First-principles data

We ran r2SCAN on CaTiGe2O7 [C2] and found that its heat of formation is -2.58 eV per atom.
When Rb2Pb3Te5 [C2/m] is calculated with r2SCAN, the heat of formation is -0.65 eV per atom.
We ran PET-OMat-S (machine-learned potential) on Ti2VSnSe8 [P3m1] (remark: doubtful: it includes the strain energy of another functional's geometry) and found that its heat of formation is -0.75 eV per atom.
When ZnInPTe [R3m] is calculated with HSE06 (remark: doubtful: it includes the strain energy of another functional's geometry), the heat of formation is -0.45 eV per atom.
We ran r2SCAN on Pb2Sn3O8 [C2/m] and found that its heat of formation is -1.68 eV per atom.
When ZrTaCoNi3 [Cm] (ordering with Cm symmetry, 42% of pairs unlike) is calculated with SevenNet-0 (machine-learned potential), the heat of formation is -0.31 eV per atom.
We ran SCAN on Cd6S2SeTe3 [P3m1] (remark: doubtful: it includes the strain energy of another functional's geometry) and found that its heat of formation is -0.57 eV per atom.
We ran PBEsol on a sheet of W2MoS6 and found that its heat of formation is -0.93 eV per atom.
When Ca5N2SeS [Cm] is calculated with SevenNet-0+D3(BJ) (machine-learned potential), the heat of formation is -1.46 eV per atom.
When La3ZnO [Pm-3m] is calculated with WC, the heat of formation is -1.28 eV per atom.
We ran SevenNet-0 (machine-learned potential) on K2ZrCl4Br2 [I4/m] and found that its heat of formation is -1.92 eV per atom.
We ran vdW-DF2 on MgMn2Rh3 [P4/mmm] (remark: doubtful: it includes the strain energy of another functional's geometry) and found that its heat of formation is -0.36 eV per atom.
We ran PET-OMat-S (machine-learned potential) on RuAl4Ni5 [P3m1] and found that its heat of formation is -0.06 eV per atom.
We ran PBEsol+D3(BJ) on CH3I [P2_1/c] and found that its heat of formation is -0.21 eV per atom.
We ran rev-vdW-DF2 on WNbSeTe3 [P3m1] and found that its heat of formation is -0.32 eV per atom.
When AgIn2LaBi2 [P-3m1] is calculated with MACE-MPA-0 (machine-learned potential), the heat of formation is -0.23 eV per atom.